Calculated properties

KNOF₂ (#62), neutral O monovacancy, oxygen-rich environment by r²SCAN → unrelaxed defect formation energy 5.68 eV, ΔM_net 0.0 Bohr magnetons
CoV₃O₈ (#1) by r²SCAN+U → valence band effective density of states N_v at 300 K 3.6e+20 cm⁻³, E_VBM − E_VBM(opposite spin) 0.42 eV
a-Nb₀.₈Si₀.₂O₂.₄/Si by r²SCAN (remark: a learned potential made the glass; this method failed its lab check) → gate dielectric density 3.516 g/cm³, gate dielectric optical permittivity ε_opt 3.678
BaMn3As3 (P63/m) by r²SCAN with spin–orbit coupling → magnetocrystalline anisotropy energy per unit volume -1.07 MJ/m³, magnetic anisotropy ΔE -0.35 meV per magnetic atom
γ′-gallium selenide by r²SCAN with spin–orbit coupling → σ/τ (undoped, 600 K) 1.2e-05 ×10¹⁸ per Ω m s
cobalt triphosphide (#204), P-site Se by HSE06 (remark: further charges may be stable) → transition level (1+/1-) above E_v 0.10 eV, transition level (1+/1-) below E_c 0.10 eV
Zn₄P₆N₁₂S (#217), Zn-site Mn, in equilibrium with the host's decomposition products by r²SCAN with HSE06 band edges → ΔE_f(q = +2) with the Fermi energy at the VBM -1.22 eV, ΔE_f(q = +1) with the Fermi energy at the VBM -0.94 eV, ΔE_f(q = 0) with the Fermi energy at the VBM 0.01 eV
PdAuF₆ (#2) by r²SCAN → zz component of the Au electric-field-gradient tensor in its principal axis system -30.2 ×10²¹ V/m², gold electric field gradient (EFG) asymmetry parameter 0.18, unsigned quadrupole coupling constant (QCC) of Au 399 MHz, highest Au NQR frequency 201 MHz
CaIrO3 (P6322), 193Ir Mössbauer spectrum by r²SCAN → nuclear quadrupole splitting of Ir 3.77 mm/s, zz component of the Ir electric-field-gradient tensor in its principal axis system 24.4 ×10²¹ V/m², iridium electric field gradient (EFG) asymmetry parameter 0.00
vanadium pentoxide (#62), O-site S, 4c position, (x, y, z) = (0.29, 0.25, 0.88), μ_i fixed by equilibrium with the crystal's decomposition products by r²SCAN+rVV10 with HSE06 band edges (remark: further charges may be stable) → ΔE_f(q = +3) with the Fermi energy at the VBM -1.41 eV
MoSeS/Bi₂Se₃ van der Waals heterostructure by r²SCAN+rVV10 with HSE06 band edges (remark: this method failed a lab check: barrier for holes) → valence band offset E_v(Bi₂Se₃) − E_v(MoSeS) 0.029 eV
PdAu₂ (#139), Mössbauer signal from 197Au nuclei by r²SCAN → nuclear quadrupole splitting of Au -0.05 mm/s, zz component of the Au electric-field-gradient tensor in its principal axis system -0.47 ×10²¹ V/m², gold electric field gradient (EFG) asymmetry parameter 0.00
lanthanum oxysulfate (#15) by GW (G0W0 from r²SCAN) → computed E_g^dir 7.73 eV, computed band gap including spin-orbit coupling 7.62 eV, computed direct gap E_g,dir with spin-orbit coupling included 7.71 eV [lab value: band gap 5.3 eV (monoclinic)]
BiTe (P-3m1) by r²SCAN with spin–orbit coupling (remark: The undoped crystal's own electrons and holes change the coefficient by 10 μV/K or more up to 10²⁰ per cm³ at 300 K, up to 10²⁰ at 600 K and up to 10²⁰ at 900 K, and the second set's often at heavier doping and lower temperature too. Those values, of which some even have their sign reversed, hang on the overlap, and on giving electrons and holes the same relaxation time. r2SCAN can close a real gap. HSE06 gives these bands no gap) → σ/τ (undoped, 300 K) 6.6 ×10¹⁸ per Ω m s, σ/τ (undoped, 600 K) 10 ×10¹⁸ per Ω m s, σ/τ (undoped, 900 K) 14 ×10¹⁸ per Ω m s
SrAs₂O₆ (#162), O-site Cl by r²SCAN with HSE06 band edges (remark: further charges may be stable) → transition level (1+/1-) above E_v 4.38 eV, transition level (1+/1-) below E_c 1.22 eV
Fe₅Pt₄ (#139) by r²SCAN → zz component of the Pt electric-field-gradient tensor in its principal axis system -5.04 ×10²¹ V/m², platinum electric field gradient (EFG) asymmetry parameter 0.07